When La on Zr's site next to a vacancy of O in ZrSiO4 in I41/amd (charge +1, atom: Zr with 7 O at 2.05 to 2.41 Å, 2.5 Å from the defect) is calculated with r2SCAN ΔSCF (remark: such values missed their lab check, which had only other elements), the change in zirconium 3d binding energy from its perfect-crystal value is 0.48 eV, the initial-state contribution to the Zr 3d core-level shift relative to the perfect crystal is 0.44 eV and the final-state contribution to the Zr 3d core-level shift relative to the perfect crystal is 0.04 eV.

We ran r2SCAN+rVV10 on a single W adatom on Mo(110) with Ag in a quarter of its top layer (remark: not checked against measurements; the adatom is metastable, as it's lower once it enters or rearranges the surface; the added element's arrangement is assumed) and found that its Ea for hopping along the fast-diffusion direction is 1.709 eV and its exchange diffusion barrier with a surface atom is 1.726 eV.